formula & space group & case & theory & remark & highest Γ-point phonon frequency [cm^-1] \\
\hline
Sn3S2Se & Immm & on the lattice of Pb3S2Se & GGA-PBEsol & without LO-TO splitting & 171 \\
Cd$_{3}$Se$_{2}$Te & C2 & - & GGA-PBEsol & without LO-TO splitting & 194 \\